crystal & system & method & remark & bond dissociation energy at 0 K [eV] \\
\hline
dissociation of gaseous IrCl(CO) into IrCl and CO & - & r2SCAN-D4//ωB97X-D3(BJ) & not checked against measurements & 2.95 \\
gas-phase dissociation IrCp(CO)(CNMe) → IrCp(CO) + CNMe & CNMe: methyl isocyanide & PBE0-D3(BJ)//ωB97X-D3(BJ) & not checked against measurements; a ground state's spin is unsure & 3.12 \\
dissociation of gaseous BCl3(OH2) into BCl3 and H2O & - & B2GP-PLYP-D3(BJ)//ωB97X-D3(BJ) & not checked against measurements & 0.17 \\
the gas-phase dissociation SeMe(SiH3) → SeMe + SiH3 & - & PBE0-D3(BJ)//ωB97X-D3(BJ) & not checked against measurements & 3.06 \\
the gas-phase dissociation TeMe(SMe) → Te(SMe) + CH3 & - & PBE0-D3(BJ)//ωB97X-D3(BJ) & not checked against measurements & 2.10 \\
reaction RuH(CO)(g) → Ru(CO)(g) + H(g) & - & CCSD(T)//ωB97X-D3(BJ) & not checked against measurements & 2.87 \\
the gas-phase dissociation GeF4(thf) → GeF3(thf) + F & thf: tetrahydrofuran & r2SCAN-D4//ωB97X-D3(BJ) & not checked against measurements & 5.21 \\
the gas-phase dissociation AlH2(OtBu) → AlH(OtBu) + H & - & r2SCAN-D4//ωB97X-D3(BJ) & not checked against measurements & 3.39 \\
reaction MoH2Cl(g) → MoH2(g) + Cl(g) & - & B2GP-PLYP-D3(BJ)//ωB97X-D3(BJ) & not checked against measurements & 3.97 \\
reaction IrHF3(g) → IrF3(g) + H(g) & - & B2GP-PLYP-D3(BJ)//ωB97X-D3(BJ) & not checked against measurements & 2.45 \\
gas-phase dissociation AuMe2(PMe3) → AuMe(PMe3) + CH3 & - & ωB97M-V//ωB97X-D3(BJ) & not checked against measurements & 0.21 \\
gas-phase dissociation MeCH=NH → CH3CNH + H & parent molecule: ethanimine & CCSD(T)//ωB97X-D3(BJ) & not checked against measurements & 4.06 \\